| formula | symmetry | case | theory | remark | enthalpy of formation [eV per atom] |
|---|---|---|---|---|---|
| Ge2BiScS5 | P3m1 | - | rev-vdW-DF2 | - | -0.8 |
| Mn2HgSi | P4/mmm | - | DFT (PBE) | - | 0.1 |
| ordered RuGe0.125Si0.875 | R3 | - | DFT (PBE) | - | -0.6 |
| BaSrInBiSe6 | F-43m | - | DFT (PBEsol) | doubtful: it includes the strain energy of another functional's geometry | -0.7 |
| Pb2NbTiO6 | P4mm | - | MACE-MPA-0 (machine-learned potential) | - | -2.3 |
| SnSiO3 | R32 | - | r2SCAN meta-GGA | doubtful: it includes the strain energy of another functional's geometry | -1.8 |
| AuGaTe2 | R3m | - | r2SCAN meta-GGA | doubtful: it includes the strain energy of another functional's geometry | -0.2 |
| KRbGe2O3 | R-3m | - | MACE-MPA-0 (machine-learned potential) | - | -1.6 |
| Ga5AlN6 | Cm | - | AM05 | doubtful: it includes the strain energy of another functional's geometry | -0.7 |
| CaSrHf2O6 | P4/mmm | - | DFT (PBEsol) | - | -3.4 |
| Pt3Ni6Cu3C5 | P-62m | - | DFT (PBE) | - | 0.4 |
| Ca3AsCl3 | Pm-3m | - | DFT-LDA | doubtful: it includes the strain energy of another functional's geometry | -2.2 |
| WGe | Pmma | - | SevenNet-l3i5 (machine-learned potential) | - | 0.3 |
| Fe3Mn | Pm-3m | - | DFT (PBEsol) | doubtful | 0.0 |
| Ti3P2S3 | P-62m | - | DFT (PBE) | - | -0.9 |
| ordered WS0.75Se1.25 | P3m1 | P3m1 atomic arrangement with 10% mixed pairs | PBE+D3(BJ) | - | -0.7 |
| HfWO5 | Pm | - | RPBE | - | -2.6 |
| La2SiGeO7 | Cm | - | DFT (PBEsol) | - | -3.0 |
| Mn2P | P-62m | - | WC | doubtful: it includes the strain energy of another functional's geometry | -0.5 |
| ordered Hf0.75Zr0.25O2 | Pmmm | - | r2SCAN meta-GGA | doubtful: it includes the strain energy of another functional's geometry | -3.8 |
| YAg3Si2 | P6/mmm | - | DFT (PBEsol) | - | -0.2 |
| W2Co | Fmmm | - | DFT (PBEsol) | - | 0.1 |
| Nb2Sn2S6TeSe | P3m1 | - | rVV10 | - | -0.6 |
| TiMo3N4 | C2/m | - | DFT (PBEsol) | - | -0.9 |